Calculated properties

r2SCAN+rVV10 gives the etch step (*Si)2(*SiCl)SiCl → (*Si)2SiCl2 + *Si (Cl moving from its neighbour; once the site has reacted with 1 Cl2) on bare Si(100), with buckled dimers (p(2×2)) (1.18 nm² cell) (remark: not checked against measurements; the product is barely a minimum) a reaction energy of 1.83 eV.
RPBE//rev-vdW-DF2 gives the reaction Ir(CH2CHCHCH2)* → Ir(CH2CHCCH2)* + H* on Ir(111) (remark: this method puts whole depositions too far uphill) a reaction energy (each species adsorbed separately) of 0.60 eV.
detailed balance with unit sticking on RPBE//rev-vdW-DF2 predicts that MoOF$_3$(ads) on Mo(111) (remark: the same calculation in rev-vdW-DF2 missed its lab check on binding energies; some starts fell apart, so it may be short-lived) has a log10 of the desorption rate constant in s⁻¹ (200 °C) of -23.5, a log10 of the desorption rate constant in s⁻¹ (300 °C) of -16.0 and a log10 of the desorption rate constant in s⁻¹ (400 °C) of -10.8.
r2SCAN on r2SCAN+rVV10 geometries gives the reaction Si-N + H2 → Si-H + H-N of one molecule with one Si-N bond in Si-rich hydrogenated amorphous silicon nitride (a-SiN:H, 13 at.% H, Si$_{52}$N$_{56}$H$_{16}$ supercell) (arithmetic mean across 3 typical bonds) (remark: barely checked against measurements; the glass is a bond-switching model; probably about 0.2 eV too low, to judge by coupled cluster on molecules; at some sites the attacked bond doesn't fully break; at some sites a higher saddle may lie on the way) a transition-state energy (relative to the free gas and the empty glass) of 2.59 eV and an activation barrier (from the molecule's lowest state beside the bond) of 2.35 eV.
r2SCAN predicts that a Zn atom (bonded to 4 O; 3.62 Å from the defect) at interstitial H (charge +1; as a hydroxyl; nearest metals In at 2.4 Å, In at 2.7 Å, In at 2.8 Å, In at 2.9 Å and In at 3.3 Å) in amorphous InZnO_x (In/Zn = 2/1) (remark: not checked against measurements; a learned potential made the glass; without the cell's charged background, about 0.2 eV higher per unit of positive charge; with the core hole its sign may differ) has an initial-state Zn 1s binding-energy shift (relative to its element's mean in the defect-free film) of -0.08 eV and an initial-state Zn 1s binding-energy shift (relative to the same atom without the defect) of 0.13 eV.
rev-vdW-DF2 predicts that W_Se in free-standing monolayer Janus 2H-WSSe (remark: such values missed their lab check) has a transition level above valence band (0/-1) of 1.65 eV, a transition level below conduction band (0/-1) of 0.09 eV and a transition level relative to the vacuum level (0/-1) of -3.99 eV.
RPBE//rev-vdW-DF2 predicts that SiH$_3$OC(CH$_3$)(CHC(CH$_3$)(O))* → SiH$_2$OC(CH$_3$)(CHC(CH$_3$)(O))* + H* on Ni/Si-terminated NiSi(111) (remark: the barrier may be too low, as DFT didn't follow the whole path) has an energy of the transition state relative to the gas-phase reactant of -0.09 eV.
r2SCAN+rVV10 with HSE06 band edges predicts that Be on B's site in h-BN [P63/mmc] (with the pure elements as reservoirs) (remark: not checked against measurements) has a formation energy with Fermi level in mid gap of 1.86 eV and a most stable charge with Fermi level in mid gap of -1 e.
r2SCAN+rVV10 gives RuO4 adsorbed on a full inhibitor layer of ethanol (bound by EtOH → C2H5O* + ½ H2; 5.7 per nm²), less one molecule per cell, on clean ruthenium (0001) surface (1.57 nm² periodic slab model) (remark: the adsorbed precursor is ionized, so this holds only at about one per cell) a shortest distance from the molecule's Ru to an inhibitor's H of 2.81 Å, a height of the precursor's Ru above the undisturbed layer's top heavy atom of 0.8 Å and a net Bader charge of the adsorbed molecule of -0.68 e.
PBE0-D3(BJ)//ωB97X-D3(BJ) gives the gas-phase dissociation AlMe2(OH2) → AlMe(OH2) + CH3 (remark: not checked against measurements) a bond dissociation energy at 0 K of 2.19 eV.
rev-vdW-DF2 gives the splitting of CH$_2$C(CH$_2$)NCH* into CH$_2$C(CH$_2$)N* and CH* on the CoSi$_2$(111) surface with silicon as the outermost layer a C-N distance in the transition state (breaking bond) of 2.07 Å, a magnitude of the transition state's imaginary frequency (rigid slab) of 214 cm-1, a net Bader charge on the adsorbate in the transition state of -2.75 e and a zero-point correction to the forward barrier of -0.09 eV.
RPBE//PBE0-D3(BJ) gives the gas-phase reaction cyclo[CH2CHCHCH2CHCHCHCH] → cyclo[CH2CHCHCHCHCHCHCH] + H a reaction enthalpy at 298 K of 266.0 kJ/mol.